crystal & symmetry & method & remark & E$_{form}$ [eV atom⁻¹] \\
\hline
C$_{2}$N$_{5}$Nb$_{2}$W$_{5}$ & P$\bar{6}$m2 & SCAN & doubtful: it includes the strain energy of another functional's geometry & -0.5 \\